Simulation summary

When cubic UIrSb (F4̄3m, #216) is calculated with DFT (r2SCAN), the formation energy per atom is -0.7 eV/atom. When tetragonal Ni₂CuIn (P4/mmm, #123) is calculated with DFT (r2SCAN), the formation energy per atom is -0.1 eV/atom. When monoclinic C₄H₈N₂O₄ (C2/m, #12) is calculated with MACE-MPA-0 (machine-learned potential) (remark: doubtful: it includes the strain energy of another functional's geometry), the formation energy per atom is -0.7 eV/atom. We ran DFT-PBEsol on trigonal Si₄CGe₃ (P3m1, #156) and found that its formation energy per atom is 0.3 eV/atom.